Task: estimate the r2SCAN meta-GGA result for Gd2(CN2)NBr in Cmmm.
Answer: electron effective mass along [010] 0.79 mₑ, electron effective mass m_e* along the c direction 0.84 mₑ and a-axis electron effective mass 1.2 mₑ

Q: What does r2SCAN meta-GGA give for TlP3O9 in Cc?
A: The effective electron mass at 19° to the a direction is 0.86 mₑ, the effective electron mass at 19° to the ab-plane normal is 1.1 mₑ and the electron effective mass along [010] is 1.3 mₑ.

Task: estimate the r2SCAN+rVV10 result for RbLiNd2S4 in Cmcm.
Answer: a-axis electron effective mass 0.30 mₑ, electron effective mass along [010] 0.76 mₑ and electron effective mass m_e* along the c direction 1.9 mₑ

Q: What does r2SCAN+rVV10 give for Fr4OsO4 in I4/m?
A: The effective mass of electrons in the (001) plane is 7.0 mₑ and the electron effective mass m_e* along the c direction is 46 mₑ.